hybrid DFT (HSE06) gives Rb$_{2}$KTlI$_{4}$ [P2/m] an E$_{form}$ of -1.48 eV per atom.
r2SCAN+D3(BJ)-ATM predicts that LiVF6 [Fm-3m] has an E$_{form}$ of -3.04 eV per atom.